Calculated properties

formula & symmetry & system & functional & remark & result \\
\hline
LaYMo2N6 & Pm & uniaxial strain ε = +1.2% along [001] & PBEsol & doubtful & εs 25.3 \\
Ba3SeTe2 & Immm & - & AFQMC & - & cohesive energy 4.327 eV atom⁻¹ \\
Sr2CuAgF8 & Fmmm & - & r2SCAN+D3(BJ) & - & computed E_gap 1.07 eV \\
Ge2Sn2S3Se & R3m & - & HSE06 & doubtful: it relaxed to a cell whose proportions differ from the given one's by over 8% & E_form -0.25 eV atom⁻¹ \\
Al3In2NAs4 & Imm2 & - & r2SCAN+rVV10 & - & energy of mixing ΔE_mix (reference states: In5NAs4 and Al5NAs4, both in space group Imm2) 57.01 meV per atom \\
ScBiSbInO6 & R3 & - & PBEsol & - & lowest zone-center optical phonon frequency (negative if imaginary) 82.44 cm-1; one-third of the trace of the high-frequency dielectric tensor 5.599; zero-frequency electronic refractive index (directional average) 2.366; optical birefringence (extraordinary minus ordinary) -0.112 \\
NbWRuC & P-6m2 & - & SevenNet-l3i5 (machine-learned potential) & - & elastic modulus C11 312.3 GPa; elastic modulus C12 225.9 GPa; elastic modulus C13 267.9 GPa; elastic modulus C33 397.9 GPa; elastic modulus C44 -67.54 GPa \\
MoCo5 & Cmmm & - & MACE-MPA-0 (machine-learned potential) & - & arithmetic mean of the Voigt and Reuss shear moduli 114.3 GPa; Young's modulus E in the Hill approximation 289.5 GPa; ν_VRH 0.266; longitudinal acoustic velocity (polycrystalline average) 6.147 km/s; transverse acoustic velocity vT in polycrystalline form 3.470 km/s; Debye temperature from elastic wave velocities 510.8 K \\
Rb4HCl3 & Cmmm & pressure: 4 GPa & r²SCAN & - & lattice parameter a 8.694 Å; b-axis length 12.27 Å; cell length c 4.337 Å; crystal density 3.224 g/cm³; ⟨dNN⟩ 3.001 Å; minimum first-shell distance around H 2.921 Å \\
Ti6Nb3NiPd2 & Cmmm & shear strain of +3.38% between the [100] and [001] directions & PET-OMat-S (machine-learned potential) & - & lowest zone-center optical phonon frequency (negative if imaginary) 64.47 cm-1 \\
Mg6S3OSe2 & P1 & - & SevenNet-l3i5 (machine-learned potential) & - & E_form -1.49 eV atom⁻¹ \\
Ca2IrZnC & P4/mmm & - & HSEsol & without LO-TO splitting & highest phonon wavenumber at q = 0 (without LO–TO splitting) 787 cm-1 \\